[RPBE//rev-vdW-DF2] surface reaction MoO2I2* + H* ⟶ MoO2I* + HI* on the Mo(110) slab (remark: this method puts whole depositions too far uphill; a bond is so stretched that an adsorbate may be little more than its pieces): Δ_rE for separately adsorbed species = 1.98 eV
[RPBE//rev-vdW-DF2] loss of one H atom from adsorbed CH3CHCH2 to the Rh(211) surface, leaving CH2CHCH2* and H* (remark: not checked against measurements): Δ_rE for separately adsorbed species = -0.37 eV